## Nb (space group Im3̄m), Nb-site S impurity at the screw dislocation (b = 1/2⟨111⟩), b = 1/2⟨111⟩, ξ ∥ ⟨111⟩, defect repeated periodically every 8.5 Å along the line
PBEsol results
shortest interatomic distance to S at the core: 2.52 Å
Loewdin partial charge of the sulfur atom at the dislocation core: -0.03 e
distance of the lowest-energy site from the dislocation core centre: 1.9 Å
excess Voronoi cell volume at its preferred segregation site in the solute-free core: 2.8 %